Simulation summary

NiAuIn (F-43m) by PBEsol (remark: without LO-TO splitting) → top zone-centre optical mode 206 cm⁻¹
BaSr₂In₄O₉ (R32, No. 155) by MGGAC → electron effective mass 0.33 m0